First-principles data

compound	space group	case	functional	remark	result
InGa3Sb2Bi2	C2, no. 5	-	v2-sregTM	-	DOS near E_F (about ±0.4 eV) 0.061 states/eV per atom
1T-PdSe2	P-3m1, no. 164	V_Pd× center, 27-atom cell	HSE12s	-	DOS near E_F (about ±0.4 eV) 0.344 states/eV per atom
perovskite FeKF3	-	Sr_K center, 1 in 8	r²SCAN+rVV10	doubtful: the cells may be in different spin or electronic states, so their differences needn't come from the stated change	DOS near E_F (about ±0.4 eV) 0.276 states/eV per atom
Mg2Pd3Sn2	R3m	neutral Mg-on-Pd antisite (site 1 of 3), 28-atom cell	mBEEF	-	DOS near E_F (about ±0.4 eV) 0.369 states/eV per atom
Ag2Au2Sr	I4/mmm, no. 139	-	rev-vdW-DF2	-	DOS near E_F (about ±0.4 eV) 0.337 states/eV per atom
Ti4Cu2O	Fd-3m	Ag substituting for Cu, 1 in 8	optPBE-vdW	-	DOS near E_F (about ±0.4 eV) 0.908 states/eV per atom; spin polarisation in the vicinity of the Fermi level -3.22 %; total magnetic moment per cell 1.772 μB; maximum site-projected spin moment 0.174 μB
Ga7Pt2Sc	Fmmm, no. 69	Si_Ga center (12-fold site), 1 in 21	DFT (r2SCAN)	-	DOS near E_F (about ±0.4 eV) 0.259 states/eV per atom
ZnRh3Hf4	I4/mmm, no. 139	Ni_Rh center (14-fold site), 1 in 12	r²SCAN+SOC	-	DOS near E_F (about ±0.4 eV) 0.639 states/eV per atom
Al5PtCo2Ru2	P4mm, no. 99	V_Al× center (site 2 of 5), 40-atom cell	BEEF-vdW	-	DOS near E_F (about ±0.4 eV) 0.573 states/eV per atom; maximum site-projected spin moment 0.000 μB
GaPt2Fe	I4/mmm, no. 139	Ga_Pt× center, 32-atom cell	DFT (PBEsol)	-	DOS near E_F (about ±0.4 eV) 0.821 states/eV per atom; spin polarisation in the vicinity of the Fermi level -66.46 %; total magnetic moment per cell 25.01 μB; maximum site-projected spin moment 2.906 μB
ZrHfSeTe3	Cm, no. 8	-	mBEEF	-	DOS near E_F (about ±0.4 eV) 0.189 states/eV per atom
ordered Sn0.2Ge0.6Si0.2	Cm, no. 8	V_Ge× center (next to 3 Si and 1 Sn), 30-atom cell	AM05	-	DOS near E_F (about ±0.4 eV) 0.229 states/eV per atom
TaZrSe2Te2	P-3m1, no. 164	-	r²SCAN+D3(BJ)	-	DOS near E_F (about ±0.4 eV) 0.390 states/eV per atom
In3Ag2RhLa3	P31m, no. 157	Sn_In center, 1 in 9	DFT (PBEsol)	-	DOS near E_F (about ±0.4 eV) 0.844 states/eV per atom
MnTiZr2S6	R3, no. 146	Fe_Mn center, 1 in 4	DFT (r2SCAN)	doubtful	DOS near E_F (about ±0.4 eV) 0.413 states/eV per atom; spin polarisation in the vicinity of the Fermi level -26.38 %; total magnetic moment per cell 16.35 μB; maximum site-projected spin moment 4.097 μB
AlRu6Zr5	Immm, no. 71	V_Zr× center (site 1 of 3), 24-atom cell	MS0	-	DOS near E_F (about ±0.4 eV) 0.489 states/eV per atom